DFT results

Compound	Symmetry	Method	Lowest q = 0 optical phonon frequency ν_opt (minus sign if imaginary) [cm^-1]
BiCa₃Cl₃	Pm-3m, cubic	AM05	34.94